With HSE06 on r²SCAN+rVV10 geometries, we obtain for C-doped 180° (010) domain wall (C on the O site) in the polar orthorhombic Pca2_1 phase of Hf$_{0.5}$Zr$_{0.5}$O$_2$ (with the tetragonal pattern reversed and the polar layers in register, which is locally Pbca, cations ordered in planes that alternate along c, charge -2, defect at (0.25, 0.75, 0.25) of the non-polar parent's cell, 3-fold O site, one defect per 53 Å² of wall) (remark: not checked against measurements; uncorrected for its images' field, which can attract the wall) a defect–domain-wall binding energy (positive = attractive) of 0.005 eV and a magnitude of the energy change of the defect from one domain to the other of 0.001 eV.

With r2SCAN meta-GGA, we obtain for an N dangling bond (backed by three Ga) near the interface of Si3N4 on the polar faces of Al0.25Ga0.75N (0.9 Å into the Al0.25Ga0.75N from interface 2, the N face, (000-1), of Al0.25Ga0.75N against Si3N4, total charge 0, reaction: N-H + H′2 → N-H′ + HH′) (remark: one path at one site in one model; an end point may not be fully relaxed; more than one step, with one saddle converged; the path dips below its end; only H's modes are counted; not checked against measurements) a zero-point energy of the transition state minus that of the reactant state, with hydrogen of -0.035 eV, a zero-point energy correction to the forward activation energy, with deuterium of -0.024 eV, a zero-point correction to the reverse barrier with hydrogen of -0.033 eV, a ΔZPE of the reverse barrier with deuterium of -0.023 eV, a zero-point energy correction to the reaction energy, with hydrogen of -0.002 eV and a zero-point energy contribution to ΔE of reaction, with deuterium of -0.001 eV.

Calculations on a complex of the Mg vacancy and the Mg vacancy in cubic MgO (magnesium oxide) (space group No. 225) (charge -2, spin 1, about D2h symmetry, nucleus: Mg with 6 O at 2.04 to 2.16 Å, 2.11 Å from the atom with the most spin, mean of 4 alike) with HSE06 hybrid DFT (remark: the isotropic part lacks core polarization) yield a ²⁵Mg isotropic hyperfine coupling constant of 1.17 MHz and an axial component b of the ²⁵Mg hyperfine tensor (A$_∥$ = A$_{iso}$ + 2b) of -0.15 MHz.

With rev-vdW-DF2, we obtain for surface decomposition of CH$_4$* to CH$_3$* + H* on the Si termination of CoSi$_2$(111) (remark: this method missed its lab check; the barrier may be too low, as DFT didn't follow the whole path) an activation energy from the adsorbed reactant of 1.27 eV and an apparent activation barrier, referenced to the gas-phase reactant of 1.15 eV.

With r2SCAN meta-GGA, we obtain for AuBe5-type LuCu$_5$ (r2SCAN structure) a G/A (ballistic) across (001) of 0.543 ×10¹⁵ S/m², a G/A (ballistic) across (110) of 0.574 ×10¹⁵ S/m² and a G/A (ballistic) across (111) of 0.562 ×10¹⁵ S/m².

Calculations on methoxo(methyl)bis(methylcyclopentadienyl)hafnium adsorbed on clean molybdenum (110) surface (1.12 nm² cell) with r²SCAN+rVV10 (remark: crowded by its periodic images; the adsorbed molecule has a nearly broken bond) yield a nearest-neighbor distance from the molecule's Hf to surface Mo of 2.87 Å, a nearest-neighbor distance from the molecule's O to surface Mo of 2.13 Å, a nearest-neighbor distance from the molecule's C to surface Mo of 2.30 Å, a percentage elongation of the most stretched Hf-C bond of the adsorbate of 52 % and a Q$_{Bader}$(adsorbate) of -0.99 e.

With ωB97M-V//ωB97X-D3(BJ), we obtain for the gas-phase dissociation Ta(NMe2)4⁻ → Ta(NMe2)3 + NMe2⁻ (remark: not checked against measurements; the ion is at best metastable) a dissociation energy (T = 0 K) of 2.88 eV.

With GGA-PBEsol, we obtain for Al migration by the vacancy mechanism in cubic Y2O3 (space group Ia-3) (path: the lowest for long-range travel, on Y's site, paired with a vacancy of Y, charge -3) (remark: a rival form or path lies close; not checked against measurements) a ΔP$_{min}$, lowest principal value of the transition-state elastic dipole tensor less the orientational average of the ground-state one (P > 0 for expansion) of -4.6 eV, an intermediate principal component of the activation elastic dipole, saddle point minus orientation-averaged ground state (positive if it expands the crystal) of 11.3 eV and a largest principal value of the saddle-point elastic dipole tensor relative to the orientationally averaged ground-state dipole tensor (positive for lattice expansion) of 15.0 eV.

Calculations on adsorbed CO on clean InP(110) (coverage 0.68 per nm², intact) with RPBE-D3//r²SCAN+rVV10 (remark: the same calculation in r2SCAN+rVV10 missed its lab check) yield an adsorbate binding energy E$_b$ (more negative = stronger binding) of -0.25 eV.

With B2GP-PLYP-D3(BJ)//ωB97X-D3(BJ), we obtain for the gas-phase dissociation MoCl3(OtBu) → MoCl3 + OtBu (remark: not checked against measurements) a bond dissociation energy D_0 of 3.72 eV.

Calculations on gaseous WO2H (name: hydridodioxotungsten) with ωB97M-V//ωB97X-D3(BJ) yield a W 5d contribution to the orbital from which the electron is removed in vertical ionisation of 56 %, a W 6s contribution to the orbital from which the electron is removed in vertical ionisation of 21 %, an O 2p contribution to the orbital from which the electron is removed in vertical ionisation of 15 %, an ionized-orbital character not attributable to occupied free-atom shells (vertical ionization) of 6 % and a root-mean-square orbital radius r$_{rms}$ of the electron removed by vertical ionization of 1.4 Å.

With LC-ωPBE-D3(BJ)/SMD//B3LYP-D4, we obtain for the aqueous cleavage of the Si-N bond of Si(NH2)3-N(SiH3)2 (a cluster model of silicon nitride) by acetic acid (3 further explicit waters, etchant at 1 mol/L, associative path) (remark: this method missed its lab check) a G$_{rel}$ of the reactant complex (RC) at 25 °C, with the infinitely separated reactants set to zero of -3.7 kJ/mol, a first transition-state free energy referenced to the reactants at infinite separation (silicon–oxygen bond formation, 25 °C) of 38.7 kJ/mol, a relative free energy ΔG of the adduct IM1 at 25 °C (separated reactants taken as zero) of -0.1 kJ/mol, a TS2 free energy vs. free reactants (3 H transfers, 25 °C) of 39.2 kJ/mol, a ΔG(IM2) relative to isolated reactants (adduct, T = 25 °C) of -50.3 kJ/mol and a relative Gibbs energy of the third transition state (Si-O bond formation, 25 °C, separated reactants = 0) of 1.4 kJ/mol.

Calculations on non-polar orthorhombic (Pbcn) HfO2 with Ce on 12.5% of the cation sites, with the dopants clustered on neighbouring sites (stress-free, Hf28Ce4O64 cell) with HSE06 on r²SCAN+rVV10 geometries (remark: not checked against measurements) yield a calculated E$_{gap}$ (counting any defect levels) of 4.03 eV.

Calculations on an unsupported (111) film with a thickness of 1.11 nm, made of cubic Ir (iridium) (space group No. 225) (5 atomic layers, with 7.8 Cl atoms/nm² adsorbed in an ordered layer on the top face) with PBEsol + non-self-consistent spin-orbit coupling on rescaled r²SCAN geometries yield an electronic density of states D(E$_F$) per atom of the conducting material of 1.15 states/(eV atom).

Calculations on wurtzite Al$_{0.67}$Sc$_{0.33}$N containing 8.33 at.% gadolinium relative to total cations (stress-free, one quasi-random Al28Sc16Gd4N48 cell, uniform polarization reversal through the layered hexagonal structure) with HSE06 on r²SCAN+rVV10 geometries (remark: not checked against measurements) yield a ferroelectric switching energy barrier of 104.6 meV per formula unit.

Calculations on the transition state of the gas-phase ligand exchange WH2Cp2 + AlH3 → WH3Cp + AlH2Cp (triplet path, step 1 of 2) with ωB97X-D3(BJ) yield an Al–C distance (bond formed in the reaction) of 2.73 Å and a Mayer bond index of the Al-C bond that the reaction creates of 0.24.